First-principles data

When an ordered monolayer of the thiol C4H10S (R-SH → RS* + H*, R = butyl, H* on a surface anion) on adsorbate-free RuO$_{2}$(110) (2.55 molecules/nm², 1 per cell) is calculated with optB88-vdW on rev-vdW-DF2 geometries (remark: not checked against measurements; r2SCAN+rVV10's magnetism here may be an artefact; without spin, though the layer may be magnetic), the reaction energy per molecule (from the uncoated surface and the gas, negative if favourable) is -2.78 eV.

We ran BEEF-vdW on rev-vdW-DF2 geometries on an ordered monolayer of the carboxylic acid C19H38O2 (R-COOH → RCOO* + ½ H2, R = octadecyl) on bare Pt(111) (4.28 molecules per nm², 2 per cell) (remark: not checked against measurements) and found that its reaction energy per molecule (from the uncoated surface and the gas, negative if favourable) is -1.06 eV and its work function of the uncoated surface is 5.92 eV.

When an ordered monolayer of the sulfonic acid C18H38O3S (R-SO3H → RSO3* + H*, R = octadecyl, H* on a surface anion) on bare tetragonal SrTiO3(001), SrO-ended (2.2 molecules/nm², 2 per cell) is calculated with r²SCAN+rVV10 on rev-vdW-DF2 geometries (remark: not checked against measurements), the reaction energy per molecule (from the uncoated surface and the gas, negative if favourable) is -4.56 eV.

We ran optB88-vdW on rev-vdW-DF2 geometries on an ordered monolayer of the phosphonic acid C6H7O3P (R-PO(OH)2 → RPO3H* + ½ H2, R = phenyl) on adsorbate-free ZrN(100) (4.77 molecules/nm², 2 per cell) (remark: not checked against measurements) and found that its reaction energy per molecule (from the uncoated surface and the gas, negative if favourable) is -4.51 eV.

We ran r²SCAN+rVV10 on rev-vdW-DF2 geometries on an ordered monolayer of the alcohol C18H38O (R-OH → RO* + ½ H2, R = octadecyl) on unmodified tantalum (110) (5.21 molecules/nm², 2 per cell) (remark: not checked against measurements) and found that its reaction energy per molecule (from the uncoated surface and the gas, negative if favourable) is -3.77 eV and its work function of the uncoated surface is 5.00 eV.

We ran r²SCAN+rVV10 on rev-vdW-DF2 geometries on an ordered monolayer of the silanetriol C11H24O3Si (O-H* + R-Si(OH)3 → O-Si(OH)2R* + H2O, R = undec-10-enyl) on β-Si$_{3}$N$_{4}$(0001) surface with 6.0 OH/nm² and 6.0 NH/nm² (2 molecules/nm², 1 per cell) (remark: not checked against measurements; the silanes aren't cross-linked; the uncoated surface has a lower, rebuilt form) and found that its reaction energy per molecule (from the uncoated surface and the gas, negative if favourable) is -1.45 eV.

We ran r²SCAN+rVV10 on rev-vdW-DF2 geometries on an ordered monolayer of the phosphonic acid C12H24F3O3P (R-PO(OH)2 → RPO3H* + ½ H2, R = 12,12,12-trifluorododecyl) on unmodified rhodium (111) (4.6 molecules/nm², 2 per cell) (remark: not checked against measurements) and found that its reaction energy per molecule (from the uncoated surface and the gas, negative if favourable) is -2.71 eV and its work function of the uncoated surface is 5.25 eV.

We ran BEEF-vdW on rev-vdW-DF2 geometries on an ordered monolayer of the phosphonic acid C6H7O3P (R-PO(OH)2 → RPO3* + H2, R = phenyl) on adsorbate-free RuAl(110) (3.99 molecules/nm², 2 per cell) (remark: not checked against measurements; r2SCAN+rVV10's magnetism here may be an artefact) and found that its reaction energy per molecule (from the uncoated surface and the gas, negative if favourable) is -1.84 eV and its work function of the uncoated surface is 4.91 eV.

When an ordered monolayer of the sulfonic acid C10H5F17O3S (R-SO3H → RSO3* + H*, R = 1H,1H,2H,2H-perfluorodecyl, H* on a surface anion) on bare hex-La$_{2}$O$_{3}$(0001) (2.99 molecules/nm², 2 per cell) is calculated with BEEF-vdW on rev-vdW-DF2 geometries (remark: not checked against measurements; includes a rearrangement of the surface), the reaction energy per molecule (from the uncoated surface and the gas, negative if favourable) is -3.11 eV.

We ran BEEF-vdW on rev-vdW-DF2 geometries on an ordered monolayer of the phosphonic acid C4H11O3P (R-PO(OH)2 → RPO3H* + ½ H2, R = butyl) on bare WC(0001), ending in W (3.9 molecules/nm², 2 per cell) (remark: not checked against measurements) and found that its reaction energy per molecule (from the uncoated surface and the gas, negative if favourable) is -2.46 eV and its work function of the uncoated surface is 5.11 eV.

When an ordered monolayer of the sulfonic acid C10H5F17O3S (R-SO3H → RSO3* + H*, R = 1H,1H,2H,2H-perfluorodecyl, H* on a surface anion) on adsorbate-free rutile-type GeO$_{2}$(110) (2.24 molecules/nm², 2 per cell) is calculated with optB88-vdW on rev-vdW-DF2 geometries (remark: not checked against measurements; sensitive to the slab's thickness), the reaction energy per molecule (from the uncoated surface and the gas, negative if favourable) is -3.55 eV.

When an ordered monolayer of the carboxylic acid C12H24O2 (R-COOH → RCOO* + ½ H2, R = undecyl) on bare Al(111) (4.84 molecules per nm², 1 per cell) is calculated with BEEF-vdW on rev-vdW-DF2 geometries (remark: not checked against measurements; a thicker slab binds a little more weakly), the reaction energy per molecule (from the uncoated surface and the gas, negative if favourable) is -2.28 eV.

We ran rev-vdW-DF2 on an ordered monolayer of the sulfonic acid C6H6O3S (R-SO3H → RSO3* + H*, R = phenyl, H* on a surface anion) on adsorbate-free MgO(100) (3.79 molecules/nm², 2 per cell) (remark: not checked against measurements) and found that its reaction energy per molecule (from the uncoated surface and the gas, negative if favourable) is -2.32 eV and its reaction energy per area (from the uncoated surface and the gas, negative if favourable) is -8.8 eV/nm².

When an ordered monolayer of the sulfonic acid C8H18O3S (R-SO3H → RSO3* + H*, R = octyl, H* on a surface anion) on bare rutile SnO2(110) (2.33 molecules per nm², 1 per cell) is calculated with optB88-vdW on rev-vdW-DF2 geometries (remark: not checked against measurements; sensitive to the slab's thickness), the reaction energy per molecule (from the uncoated surface and the gas, negative if favourable) is -3.86 eV.

When an ordered monolayer of the phosphonic acid C12H11O3P (R-PO(OH)2 → RPO3H* + H*, R = biphenyl-4-yl, H* on a surface anion) on bare rutile TiO2(110) (5.23 molecules per nm², 2 per cell) is calculated with rev-vdW-DF2 (remark: not checked against measurements; sensitive to the slab's thickness; not every molecule is bonded to the surface; protons moved, so the layer isn't quite the equation's product), the reaction energy per molecule (from the uncoated surface and the gas, negative if favourable) is -2.32 eV and the reaction energy per area (from the uncoated surface and the gas, negative if favourable) is -12.1 eV/nm².

We ran BEEF-vdW on rev-vdW-DF2 geometries on an ordered monolayer of the amine C6H7N (R-NH2 → RNH2*, R = phenyl) on adsorbate-free AlN(10$\bar{1}$0) (4.32 molecules/nm², 2 per cell) (remark: not checked against measurements; protons moved, so the layer isn't quite the equation's product) and found that its reaction energy per molecule (from the uncoated surface and the gas, negative if favourable) is -2.45 eV.

When an ordered monolayer of the phosphonic acid C11H23O3P (R-PO(OH)2 → RPO3H* + H*, R = undec-10-enyl, H* on a surface anion) on bare wurtzite ZnO(10-10) (2.39 molecules per nm², 2 per cell) is calculated with r²SCAN+rVV10 on rev-vdW-DF2 geometries (remark: not checked against measurements; protons moved, so the layer isn't quite the equation's product), the reaction energy per molecule (from the uncoated surface and the gas, negative if favourable) is -4.25 eV.

We ran optB88-vdW on rev-vdW-DF2 geometries on an ordered monolayer of the thiol C7H8S (R-SH → RS* + H*, R = benzyl, H* on a surface anion) on clean α-Al$_{2}$O$_{3}$(0001) surface (3.41 molecules/nm², 2 per cell) (remark: not checked against measurements) and found that its reaction energy per molecule (from the uncoated surface and the gas, negative if favourable) is -2.22 eV.

When an ordered monolayer of the thiol C6H6S (R-SH → RS* + H*, R = phenyl, H* on a surface anion) on bare m-ZrO$_{2}$(001) surface (2.48 molecules/nm², 2 per cell) is calculated with rev-vdW-DF2 (remark: not checked against measurements; the surface may rebuild to a lower form), the reaction energy per molecule (from the uncoated surface and the gas, negative if favourable) is -1.75 eV and the reaction energy per area (from the uncoated surface and the gas, negative if favourable) is -4.4 eV/nm².

We ran rev-vdW-DF2 on an ordered monolayer of the carboxylic acid C7H5F9O2 (R-COOH → RCOO* + ½ H2, R = 1H,1H,2H,2H-perfluorohexyl) on unmodified silver (111) (2.32 molecules/nm², 1 per cell) (remark: not checked against measurements) and found that its reaction energy per molecule (from the uncoated surface and the gas, negative if favourable) is -0.62 eV, its reaction energy per area (from the uncoated surface and the gas, negative if favourable) is -1.4 eV/nm² and its work function of the uncoated surface is 4.78 eV.

We ran optB88-vdW on rev-vdW-DF2 geometries on an ordered monolayer of the amine C6H7N (R-NH2 → RNH2*, R = phenyl) on bare Ni(111) (4.81 molecules per nm², 2 per cell) (remark: not checked against measurements) and found that its reaction energy per molecule (from the uncoated surface and the gas, negative if favourable) is -1.01 eV.

We ran rev-vdW-DF2 on an ordered monolayer of the carboxylic acid C11H5F17O2 (R-COOH → RCOO* + ½ H2, R = 1H,1H,2H,2H-perfluorodecyl) on unmodified gold (111) (2.29 molecules/nm², 1 per cell) (remark: not checked against measurements; without the herringbone reconstruction) and found that its reaction energy per molecule (from the uncoated surface and the gas, negative if favourable) is -0.34 eV, its reaction energy per area (from the uncoated surface and the gas, negative if favourable) is -0.8 eV/nm² and its work function of the uncoated surface is 5.48 eV.

We ran rev-vdW-DF2 on an ordered monolayer of the alkene C8H3F5 (Si-H* + R-CH=CH2 → Si-CH2CH2R*, R = pentafluorophenyl) on Si(111):H (1 H per topmost Si) (2.61 molecules/nm², 1 per cell) (remark: not checked against measurements) and found that its reaction energy per molecule (from the uncoated surface and the gas, negative if favourable) is -1.63 eV and its reaction energy per area (from the uncoated surface and the gas, negative if favourable) is -4.3 eV/nm².

When an ordered monolayer of the phosphonic acid C12H24F3O3P (R-PO(OH)2 → RPO3H* + ½ H2, R = 12,12,12-trifluorododecyl) on bare TiN(100) (3.74 molecules per nm², 1 per cell) is calculated with r²SCAN+rVV10 on rev-vdW-DF2 geometries (remark: not checked against measurements), the reaction energy per molecule (from the uncoated surface and the gas, negative if favourable) is -4.33 eV and the work function of the uncoated surface is 2.80 eV.